Simulation summary

Task: estimate the DFT (r2SCAN) result for B2 PtTi.
Answer: DOS within ~0.2 eV of EF 1.331 states/eV per atom and average band velocity magnitude at EF 4.039 10⁵ m/s

Task: estimate the DFT (r2SCAN) result for K2TaBiO6 (P4/mmm) (on the lattice of K2TaNbO6).
Answer: DOS within ~0.2 eV of EF 0.069 states/eV per atom

Q: What does DFT (r2SCAN) give for Ni₃Pb₂PtSi₂ (Pm, no. 6) (lattice parameters set to PtNi₃Ge₂Si₂ values)?
A: The DOS within ~0.2 eV of EF is 0.255 states/eV per atom.

Q: What does DFT (PBEsol) give for half-Heusler BiDyPt (under biaxial strain of +2.4% in the (001) plane)?
A: The DOS within ~0.2 eV of EF is 2.879 states/eV per atom, the average band velocity magnitude at EF is 0.530 10⁵ m/s, the DOS spin polarization near EF is -92.89 %, the largest single-site spin moment (m_max) is 4.688 μ_B, the strain energy per atom is 7.352 meV atom⁻¹ and the average of the two in-plane principal stresses (tension taken as positive) is 3.364 GPa.

Q: What does DFT (r2SCAN) give for C₃TaWZr (P3m1, no. 156)?
A: The DOS within ~0.2 eV of EF is 0.331 states/eV per atom.

Task: estimate the DFT (r2SCAN) result for ZrTaN2 (P-3m1).
Answer: DOS within ~0.2 eV of EF 0.402 states/eV per atom and average band velocity magnitude at EF 5.107 10⁵ m/s

Q: What does DFT (PBEsol) give for Li2AuBi (F-43m)?
A: The DOS within ~0.2 eV of EF is 0.121 states/eV per atom.

Task: estimate the DFT (PBE) result for Sr2PtPd3As4 (Cm) (+2.4% biaxial strain in the (001) plane, other dimensions held).
Answer: DOS within ~0.2 eV of EF 0.451 states/eV per atom, strain energy per atom 12.44 meV atom⁻¹ and average of the two in-plane principal stresses (tension taken as positive) 3.787 GPa

Task: estimate the DFT (PBEsol) result for Al₂In (I4/mmm, no. 139) (at a pressure of 4 GPa) (remark: doubtful).
Answer: DOS within ~0.2 eV of EF 0.371 states/eV per atom

Q: What does revTPSS give for hafnium ditelluride (HfTe₂) (P3̄m1, no. 164)?
A: The DOS within ~0.2 eV of EF is 0.291 states/eV per atom and the average band velocity magnitude at EF is 5.212 10⁵ m/s.

Q: What does LDA (VWN) give for GeTa (F4̄3m, no. 216)?
A: The DOS within ~0.2 eV of EF is 0.840 states/eV per atom and the average band velocity magnitude at EF is 3.793 10⁵ m/s.

Q: What does DFT-LDA give for α-Bi₂Pd (initial structure: P1̄)?
A: The DOS within ~0.2 eV of EF is 0.377 states/eV per atom.

Task: estimate the DFT (PBE) result for C₄NbTa₂Ti (P2/m, no. 10) (under biaxial strain of -0.75% in the (001) plane).
Answer: DOS within ~0.2 eV of EF 0.336 states/eV per atom

Q: What does DFT (r2SCAN) give for PtSi (P213)?
A: The DOS within ~0.2 eV of EF is 0.213 states/eV per atom.

Q: What does DFT (PBE) give for Ni₃Pd₂RuSi₃ (Amm2, no. 38)?
A: The DOS within ~0.2 eV of EF is 0.463 states/eV per atom.

Q: What does DFT (PBE) give for Ge₂NbSi₂Ti (F222, no. 22) (+2% strain applied along the [010] axis)?
A: The DOS within ~0.2 eV of EF is 0.293 states/eV per atom, the strain energy per atom is 4.816 meV atom⁻¹ and the longitudinal stress in uniaxial tension (+) or compression (−) is 4.684 GPa.

Task: estimate the DFT (PBE) result for HfN₂V (P6̄m2, no. 187).
Answer: DOS within ~0.2 eV of EF 0.612 states/eV per atom and average band velocity magnitude at EF 3.858 10⁵ m/s

Task: estimate the r2SCAN+rVV10 result for MgNiH2 (P4/mmm) (+3% biaxial strain in the (001) plane).
Answer: DOS within ~0.2 eV of EF 0.174 states/eV per atom and average band velocity magnitude at EF 7.891 10⁵ m/s

Task: estimate the vdW-DF result for Sr2SnRuO6 (I4/m).
Answer: DOS within ~0.2 eV of EF 0.355 states/eV per atom, DOS spin polarization near EF -98.31 % and largest single-site spin moment (m_max) 1.375 μ_B

Task: estimate the DFT (r2SCAN) result for NbSe₆Sr₂Ti (P4/mmm, no. 123) (remark: doubtful).
Answer: DOS within ~0.2 eV of EF 0.278 states/eV per atom

Q: What does DFT (PBEsol) give for Cu₉Ni (P6̄m2, no. 187) (uniaxially strained by +2% along [112̄0], zero transverse strain)?
A: The DOS within ~0.2 eV of EF is 0.417 states/eV per atom, the DOS spin polarization near EF is -5.66 %, the largest single-site spin moment (m_max) is 0.149 μ_B and the longitudinal stress in uniaxial tension (+) or compression (−) is 5.159 GPa.

Task: estimate the DFT (PBE) result for C₃Mo₂NZr₂ (R3̄m, no. 166).
Answer: DOS within ~0.2 eV of EF 0.374 states/eV per atom

Task: estimate the BLYP result for AuInO (Cmme, no. 67) (remark: doubtful).
Answer: DOS within ~0.2 eV of EF 0.061 states/eV per atom

Q: What does DFT (PBEsol) give for MoN₂W (Imm2, no. 44) ((010) plane strained biaxially by +1.6%, remaining dimensions unchanged)?
A: The DOS within ~0.2 eV of EF is 0.430 states/eV per atom, the strain energy per atom is 13.02 meV atom⁻¹ and the average of the two in-plane principal stresses (tension taken as positive) is 12.98 GPa.